DFT results

Calculations on an In atom (with a share of the trapped electrons; neighbours O at 2.03, 2.18 and 2.26 Å; nearest metal In at 2.77 Å; 2.91 Å from the defect) at interstitial H (charge -1; as a hydroxyl; nearest metals In at 2.7 Å, In at 2.8 Å, In at 2.9 Å, In at 3.2 Å and In at 3.7 Å) in amorphous form of In2O3 with HSE06 on r2SCAN geometries (remark: such values missed their lab check, which had only other elements; a learned potential made the glass; metals trap two of the electrons, and in HSE06 such forms are almost never as stable as charge +1) yield an indium-115 quadrupolar coupling C_Q of -423 MHz and a quadrupole asymmetry parameter η of 0.68.